DFT results

CaBe2P2 in P-3m1 by hybrid DFT (HSE06) → computed min. direct gap 2.18 eV, bandgap calculated with spin–orbit coupling (SOC) 1.36 eV
rhombohedral AgPt₂Zn in R3̄m, #166 by DFT (r2SCAN) → real permittivity ε′ at 633 nm -7.1, imaginary part of the dielectric function at 633 nm 13
hexagonal LuNa₃O₇Si₂ in P6₃/m, #176 by DFT (r2SCAN) → EFG Vzz (Si) 2.68 ×10²¹ V/m², EFG asymmetry parameter η at the Si site 0.31
orthorhombic CdCs₂GeS₄ in Fddd, #70 by r2SCAN+rVV10 → 4p orbital population per Ge atom (occupied states) 2.2, 3p orbital population per S atom (occupied states) 4.9, VBM-referenced center of mass of the occupied S 3p partial DOS -1.61 eV